Simulation summary

Formula, Space group, Theory, Mean separation ⟨d⟩ between germanium and its 13 closest neighbors [angstrom]
MoCo₃Si₂Ge₂, No. 1, r2SCAN, 2.687